HSE run on ZnInGeAs3 (No. 8), (010) facet, 8.2-Å-thick slab finished: EA = 4.24 eV
GGA-PBEsol run on SrAc2S2H4 (No. 139), (100) facet, 6.2-Å-thick slab finished: EA = 2.88 eV
rev-vdW-DF2 run on BeCd2SeTe2 (No. 119), (100) facet, 10.6-Å-thick slab finished: EA = 4.11 eV
r²SCAN+rVV10 run on WTiO4 (Pmc21), (110) surface, 3.6 Å film finished: EA = 4.42 eV
HISS+SOC run on half-Heusler TiIrAs, (110) facet, 10.4-Å-thick slab finished: EA = 3.92 eV
HISS run on SrAu2SiSe4 (No. 23), (010) facet, 15.4-Å-thick slab finished: EA = 3.71 eV
HSE run on TiSiC2 (No. 160), (11-20) facet, 6.3-Å-thick slab (remark: doubtful: the cells may differ in a second way, such as a distortion that only some of them made, so their differences needn't come from the stated change) finished: EA = 3.48 eV
GGA-PBEsol run on Cs2AgCuO4 (No. 38), (010) facet, 13.0-Å-thick slab finished: EA = 3.10 eV